hydroxylated α-cristobalite SiO2(101) (single silanols, 4.9 OH/nm²), reaction Ta-O-H* + SiH3(NiPr2) → Ta-O-SiH3* + HNiPr2 (next cycle's ligand exchange; following O-H* + TaCl5 → O-TaCl4* + HCl and then O-TaCl4* + H2O → O-TaCl3(OH)* + HCl and then O-TaCl3(OH)* + H2O → O-TaCl2(OH)2* + HCl and then O-TaCl2(OH)2* + H2O → O-TaCl(OH)3* + HCl and then O-TaCl(OH)3* + H2O → O-Ta(OH)4* + HCl; the grafted Ta is bonded to one O and one OH of the surface), lateral cell size 1.63 nm²
functional: r2SCAN+rVV10
remark: this method missed its lab check on barriers; a barrierless path may exist; a higher saddle may lie on the way; the saddle covers only a later part of the step; the saddle covers only part of the step
reverse activation energy relative to the adsorbed products: 0.42 eV